non-crystalline In–Si–Sn–Zn–O (25.9 at.% In, 5.8 at.% Si, 3.9 at.% Sn, 3.1 at.% Zn and 61.3 at.% O) was studied in r²SCAN+rVV10 (remark: a learned potential made the glass), where its electronic dielectric constant εel equals 4.05 and its ε_static equals 13.5.
Within hybrid DFT (HSE06), a Cl dopant on an O site in non-crystalline Al2HfO5 (remark: this method failed its lab check; a learned potential made the glass; the carrier often lies away from the defect) is found to have a SD of the (+1/0) level above EV over sites of 0.27 eV, a SD of the (0/-1) level above EV over sites of 0.40 eV and a SD of the (+1/-1) level above EV over sites of 0.21 eV.
A Cu dopant on a Mg site in non-crystalline CaMgSi2O6 (arithmetic mean over sites) was studied in DFT (r2SCAN) (remark: the same calculation in HSE06 failed its lab check; a learned potential made the glass), where its (+/0) level relative to the valence band maximum equals -0.14 eV and its (0/-) level relative to the valence band maximum equals 2.21 eV.
Within r²SCAN+rVV10, non-crystalline In–Si–O (26.4 at.% In, 11.3 at.% Si and 62.3 at.% O) (remark: a learned potential made the glass) is found to have a 300 K min. thermal conductivity (Cahill-Pohl) of 0.90 W/m-K, a high-T Cahill-Watson-Pohl minimum thermal conductivity of 1.0 W/m-K, a longitudinal acoustic velocity of 4.97 km/s and a transverse speed of sound of 2.52 km/s.
Interstitial Zn in amorphous TiO2 (mean over sites) was studied in DFT (r2SCAN) (remark: the same calculation in HSE06 failed its lab check; a learned potential made the glass), where its (2+/+) level relative to the valence band maximum equals 2.73 eV and its (+/0) level relative to the valence band maximum equals 2.96 eV.
non-crystalline Al–Hf–Sc–O (18.9 at.% Al, 11 at.% Hf, 7.9 at.% Sc and 62.2 at.% O) was studied in r²SCAN+rVV10 (remark: a learned potential made the glass), where its harmonic cV at 500 K equals 0.564 J/g·K and its harmonic cV at 600 K equals 0.588 J/g·K.
Within r²SCAN+rVV10, non-crystalline Si–Ca–Al–O–N (26.7 at.% Si, 9.8 at.% Ca, 4.5 at.% Al, 37.2 at.% O and 21.8 at.% N) (remark: a learned potential made the glass) is found to have a 300 K min. thermal conductivity (Cahill-Pohl) of 1.3 W/m-K, a high-T Cahill-Watson-Pohl minimum thermal conductivity of 1.6 W/m-K, a longitudinal acoustic velocity of 7.29 km/s and a transverse speed of sound of 4.14 km/s.
Within r²SCAN+rVV10, non-crystalline In–Ga–Hf–O (30.6 at.% In, 5.1 at.% Ga, 3.5 at.% Hf and 60.7 at.% O) (remark: a learned potential made the glass) is found to have a harmonic cV at 500 K of 0.414 J/g·K and a harmonic cV at 600 K of 0.426 J/g·K.